Ta3B2 in #127
functional: r2SCAN + SOC
remark: not checked against measurements
total Fermi surface area, summed over both spins: 19.7 Å⁻²
v_F (Fermi-surface average): 6.65 ×10⁵ m/s
N(E_F): 0.253 states/(eV atom)

Cu2As in #129
functional: GGA-PBEsol
remark: not checked against measurements
total Fermi surface area, summed over both spins: 30.3 Å⁻²
v_F (Fermi-surface average): 8.41 ×10⁵ m/s
N(E_F): 0.323 states/(eV atom)

In in I4/mmm
functional: HSE
remark: not checked against measurements
total Fermi surface area, summed over both spins: 41.7 Å⁻²
v_F (Fermi-surface average): 18.3 ×10⁵ m/s
N(E_F): 0.377 states/(eV atom)

Mg2Ni3Si Laves phase
functional: r2SCAN + SOC
remark: not checked against measurements
total Fermi surface area, summed over both spins: 18.5 Å⁻²
v_F (Fermi-surface average): 4.55 ×10⁵ m/s
N(E_F): 0.390 states/(eV atom)

dihafnium silicide (Hf2Si) in #140
functional: HSE
remark: not checked against measurements
total Fermi surface area, summed over both spins: 14.1 Å⁻²
v_F (Fermi-surface average): 6.36 ×10⁵ m/s
N(E_F): 0.299 states/(eV atom)

L12 ScGa3
functional: HSE
remark: not checked against measurements
total Fermi surface area, summed over both spins: 32.9 Å⁻²
v_F (Fermi-surface average): 10.4 ×10⁵ m/s
N(E_F): 0.391 states/(eV atom)

θ-CuAl2 in I4/mcm
functional: LAK
remark: not checked against measurements
total Fermi surface area, summed over both spins: 38.4 Å⁻²
v_F (Fermi-surface average): 12.1 ×10⁵ m/s
N(E_F): 0.309 states/(eV atom)

CrB-type ZrAl
functional: GGA-PBEsol
remark: not checked against measurements
total Fermi surface area, summed over both spins: 23.7 Å⁻²
v_F (Fermi-surface average): 4.93 ×10⁵ m/s
N(E_F): 0.640 states/(eV atom)

YCo2B2 in #139
functional: HSE
remark: not checked against measurements
total Fermi surface area, summed over both spins: 20.1 Å⁻²
v_F (Fermi-surface average): 6.79 ×10⁵ m/s
N(E_F): 0.242 states/(eV atom)

Ni3Sb in #59, with b the longer of the a and b axes
functional: r²SCAN
remark: not checked against measurements
total Fermi surface area, summed over both spins: 35.5 Å⁻²
v_F (Fermi-surface average): 4.49 ×10⁵ m/s
N(E_F): 0.711 states/(eV atom)

hexagonal ReB2 in P63/mmc
functional: GGA-PBEsol
remark: not checked against measurements
total Fermi surface area, summed over both spins: 28.3 Å⁻²
v_F (Fermi-surface average): 8.30 ×10⁵ m/s
N(E_F): 0.211 states/(eV atom)

D022 Al3Hf in I4/mmm, D022 structure
functional: HSE
remark: not checked against measurements
total Fermi surface area, summed over both spins: 19.9 Å⁻²
v_F (Fermi-surface average): 8.86 ×10⁵ m/s
N(E_F): 0.252 states/(eV atom)